Computed values

Compound & Case & Functional & Remark & Result \\
\hline
gaseous Mo(O2CH) & name: (formato)molybdenum & CCSD(T)//ωB97X-D3(BJ) & not checked against measurements & ionisation energy (vertical) 7.57 eV; adiabatic ionization energy 6.74 eV; electron affinity at the fixed neutral geometry 0.79 eV \\
H interstitial defect in a low-density amorphous InGaZnO$_{4}$ network (4.75 g cm⁻³) & 168-atom model no. 4, E$_{F}$ = E$_{CBM}$, chemical potential from ½H$_{2}$ & DFT (r2SCAN) & a learned potential made the glass; the activation energy is too high, to judge by measurements & ΔE$_{f}$(min) + ΔE$_{m}$(long-range) for charge state +1 0.33 eV \\
R3m phase of InGaZnO$_{4}$ with zirconium impurities occupying 6.25% of the zinc lattice sites (7.7×10²⁰ per cm³) & crystalline, separate Ga and Zn layers, periodic dopants (q = 0), undoped r2SCAN cell, w/o SOC & DFT (r2SCAN) & the same calculation in HSE06 missed its lab check & height of the Fermi level above the valence band top 3.193 eV; increase in the optical gap ΔE$_{g}$,opt 1.471 eV; m*$_{e}$,opt 0.501 m0; intraband plasma frequency 2.05 eV \\
EtSH adsorbed on β-Si3N4(0001) with 6.0 OH and 6.0 NH per nm² & molecularly adsorbed at 0.67 per nm² & r2SCAN+rVV10 & the surface is metastable, as it has a lower form & shortest donor-H-to-acceptor distance in O-H···S hydrogen bonds from the surface 2.40 Å \\